Computed values

Within BEEF-vdW, RbCo3O6 (C2/m) (+1% biaxial strain in the (010) plane) is found to have a net moment of 0.20 μB/atom.